DFT results

RPA@r2SCAN run on Ni3Si2Ge2 [No. 8] finished: formation energy referenced to the R-3m phases of Ni3Si4 and Ni3Ge4 = 12.49 meV per atom